DFT results

* gaseous N,N'-dimethylacetamidine (HMe-amd), C atom (bonded to 2 N and C), isolated molecule: r2SCAN+rVV10 min. C-N bond distance 1.28 Å, C-N bond length (max) 1.37 Å, length of the C–C bond 1.50 Å
* a-SiO2 with OH coverage of 4.1 nm⁻², C atom (bonded to 2 N, and to Si of the surface) of intact adsorbed 1,3-dimethylimidazol-2-ylidene, θ = 0.69 nm⁻²: r2SCAN+rVV10 (remark: one small patch, and a learned potential made the glass; the surface is metastable, as it has a lower form; at best metastable, as a reacted form is lower) min. C-N bond distance 1.34 Å, C-N bond length (max) 1.35 Å, length of the C-Si bond to the substrate 1.95 Å, height h above the top non-H atom of the adsorbate-free slab 0.5 Å